{"formula": "wurtzite cadmium selenide", "sg": "P6_3mc", "case": "+4.5% [0001]/[11-20] shear strain", "xc": "LAK", "electron effective mass m* [m_e]": 0.11, "experimental value": "unstrained CdSe (P63mc): electron mass 0.13 m_e (at Γ)"}
{"formula": "rhombohedral LiLa2FeO6", "sg": "R-3", "xc": "HSEsol", "remark": "not the ground state", "electron effective mass m* [m_e]": 1.53}
{"formula": "monoclinic C5H5FIN", "sg": "P2_1/m", "case": "at 4.5 GPa", "xc": "HSE06+D3", "electron effective mass m* [m_e]": 1.08}
{"formula": "orthorhombic LaSc3O6", "sg": "Imm2", "xc": "SCAN", "electron effective mass m* [m_e]": 2.12}
{"formula": "rhombohedral Na2PdI6", "sg": "R-3", "xc": "r2SCAN+D3(BJ)", "electron effective mass m* [m_e]": 1.70}
{"formula": "monoclinic Pb2SrCaSe4", "sg": "P2/m", "xc": "GLLB-SC", "electron effective mass m* [m_e]": 0.26}
{"formula": "trigonal Cu2CoAlO4", "sg": "P-3m1", "xc": "MS-PBEl", "electron effective mass m* [m_e]": 1.38}
{"formula": "SrCaFeN2", "sg": "C2/m", "case": "-2.25% uniaxial strain along [100], other dimensions held", "xc": "DFT-r2SCAN", "electron effective mass m* [m_e]": 1.11}
{"formula": "rhombohedral LaInSeTe", "sg": "R3m", "xc": "DFT-PBEsol", "electron effective mass m* [m_e]": 0.71}
{"formula": "monoclinic As2SO2", "sg": "C2", "case": "biaxially strained by +4.5% in the (001) plane", "xc": "LMBJ", "remark": "doubtful", "electron effective mass m* [m_e]": 1.09}
{"formula": "triclinic Cs2CdPbO4", "sg": "P1", "xc": "DFT-PBEsol", "electron effective mass m* [m_e]": 0.34}
{"formula": "FeSi2", "sg": "Cmce", "case": "at 4 GPa", "xc": "DFT-PBEsol", "remark": "doubtful: two programs disagree under PBEsol", "electron effective mass m* [m_e]": 5.01}
{"formula": "orthorhombic InAl6P2As5", "sg": "Imm2", "case": "lattice fixed to that of GaAl6P2As5", "xc": "DFT-r2SCAN", "remark": "doubtful", "electron effective mass m* [m_e]": 0.37}
{"formula": "triclinic Mg3Zn3S5Se", "sg": "P1", "case": "uniaxially strained by -2.4% along [100]", "xc": "DFT-r2SCAN", "electron effective mass m* [m_e]": 0.23}
{"formula": "triclinic C3S8", "sg": "P-1", "case": "at 1 GPa", "xc": "rVV10", "electron effective mass m* [m_e]": 1.30}
{"formula": "tetragonal carbon disulphide", "sg": "P4_2/mnm", "case": "biaxially strained by +1.5% in the (001) plane", "xc": "DFT (LDA)", "electron effective mass m* [m_e]": 0.83}
{"formula": "rhombohedral Cu2NbVO6", "sg": "R3", "case": "uniaxially strained by -4.5% along [0001]", "xc": "DFT-PBEsol", "remark": "doubtful", "electron effective mass m* [m_e]": 2.18}
{"formula": "monoclinic NaBiPb2O6", "sg": "C2/m", "xc": "DFT (LDA)", "electron effective mass m* [m_e]": 0.53}
{"formula": "monoclinic C3H6S", "sg": "P2_1/c", "case": "at 1.5 GPa", "xc": "DFT (LDA)", "electron effective mass m* [m_e]": 6.36}
{"formula": "Ga2Al3P5", "sg": "R3m", "case": "+3.6% uniaxial strain along [11-20], other dimensions held", "xc": "DFT-PBEsol", "electron effective mass m* [m_e]": 0.35}
{"formula": "rhombohedral TaS2H", "sg": "R3m", "xc": "rMS-RPBEl", "remark": "doubtful", "electron effective mass m* [m_e]": 0.40}
{"formula": "trigonal MgBeHg2Te4", "sg": "P3m1", "xc": "HLE17", "electron effective mass m* [m_e]": 0.10}
{"formula": "chalcopyrite AGS", "sg": "I-42d", "xc": "DFT-r2SCAN", "electron effective mass m* [m_e]": 0.17}
{"formula": "tetragonal KCrF2Cl2", "sg": "P4/mmm", "xc": "DFT-r2SCAN", "remark": "not the ground state; doubtful", "electron effective mass m* [m_e]": 0.88}